DFT results

SrCd2 (#74) was studied in DFT-r2SCAN, where its Cd 4d orbital occupancy per atom equals 10 and its occupied Cd 4d band center relative to the Fermi level equals -9.00 eV.

Within r2SCAN+rVV10, PuSe2Cl4 (#2) is found to have a Pu 6d orbital occupancy per atom of 2.0, a Pu 5f orbital occupancy per atom of 4.9, an occupied Pu 5f band center relative to the Fermi level of -1.61 eV, a Se 4p orbital occupancy per atom of 3.9, an occupied Se 4p band center relative to the Fermi level of -3.29 eV and a Cl 3p orbital occupancy per atom of 5.3.

BaIrPdIn2 (#129) was studied in DFT-r2SCAN, where its In 5s orbital occupancy per atom equals 1.3, its occupied In 5s band center relative to the Fermi level equals -5.71 eV, its In 5p orbital occupancy per atom equals 2.1 and its occupied In 5p band center relative to the Fermi level equals -2.79 eV.

Within DFT-r2SCAN, Sr2Pd5In4 (Fmmm) is found to have a Pd 4d orbital occupancy per atom of 9.4, an occupied Pd 4d band center relative to the Fermi level of -3.01 eV, an In 5s orbital occupancy per atom of 1.3, an occupied In 5s band center relative to the Fermi level of -5.90 eV, an In 5p orbital occupancy per atom of 2.2 and an occupied In 5p band center relative to the Fermi level of -2.72 eV.